{"formula": "Mg2Pd4GeSi", "sg": "P4/mmm", "xc": "DFT-r2SCAN", "density [g/cm³]": 8.09, "energy above competing phases [meV/atom]": 73, "cohesive energy [eV/atom]": 4.12, "states at Fermi level [per eV per atom]": 0.36}
{"formula": "CCa2", "sg": "Pnma", "xc": "the Wannier-Mott model (on r²SCAN's masses and permittivity)", "radius of the exciton by the Wannier-Mott model [Å]": 12.2, "binding energy of the exciton by the Wannier-Mott model [eV]": 0.060}